First-principles data

- F4MoN2 [P-1]: vdW-DF2 net magnetic moment μ 0.3 Bohr magnetons per atom